compound & space group & system & functional & remark & result & observed \\
\hline
tetragonal KNbO$_3$ & - & Hf incorporated on the Nb sublattice, 1 in 6 & TM & doubtful: the moment doesn't fit the electron count, so bands are partly filled on this k-mesh & calculated widest band gap in the vicinity of the Fermi level 2.010 eV; calculated gap between the highest occupied and lowest unoccupied levels 0.000 eV & - \\
tetragonal Ga$_2$S$_2$Te & I4$_1$md & Cu incorporated on the Ga sublattice, 1 in 16 & HSE06 & - & calculated widest band gap in the vicinity of the Fermi level 2.310 eV; calculated gap between the highest occupied and lowest unoccupied levels 0.510 eV; net spin magnetization integrated over the cell 2 Bohr magnetons; maximum spin magnetic moment on a single atom 0.450 Bohr magnetons & - \\
rhombohedral Zn$_2$GeO$_4$ & - & - & DD-PBE0 & - & calculated widest band gap in the vicinity of the Fermi level 5.337 eV; calculated gap between the highest occupied and lowest unoccupied levels 5.337 eV & band gap = 4.9 eV (300 K) \\
orthorhombic BaTiO$_3$ & - & Mo incorporated on the Ti sublattice, 1 in 8 & r²SCAN+D3(BJ) & - & calculated widest band gap in the vicinity of the Fermi level 1.622 eV; calculated gap between the highest occupied and lowest unoccupied levels 0.000 eV & undoped BaTiO3 (tetragonal, P4mm): band gap = 3.2 eV (approximate) \\
MgCdTe2 & Pmc21 & Bi substituting for Mg, 1 in 8 & DD-RSH-CAM & doubtful: the result may have an error that comes from the set-up or the analysis & calculated widest band gap in the vicinity of the Fermi level 1.343 eV & - \\
orthorhombic MgZnSiO$_4$ & Pmc2$_1$ & Ag incorporated on the Mg sublattice, 1 in 4 & HSE06 & - & calculated widest band gap in the vicinity of the Fermi level 2.408 eV; calculated gap between the highest occupied and lowest unoccupied levels 1.678 eV; net spin magnetization integrated over the cell 1 Bohr magnetons; maximum spin magnetic moment on a single atom 0.469 Bohr magnetons & - \\
rhombohedral Li$_7$TaO$_6$ & R3 & Co incorporated on the Li sublattice (site 1 of 3), 1 in 14 & r²SCAN+rVV10 & - & calculated widest band gap in the vicinity of the Fermi level 2.282 eV; calculated gap between the highest occupied and lowest unoccupied levels 1.453 eV & - \\
trigonal ordered Mg$_{0.375}$Cd$_{0.125}$Zn$_{0.5}$O & P3m1 & neutral vacant Zn site (site 1 of 4), 48-atom cell & HSE06 & - & calculated widest band gap in the vicinity of the Fermi level 1.423 eV; maximum spin magnetic moment on a single atom 0.431 Bohr magnetons & - \\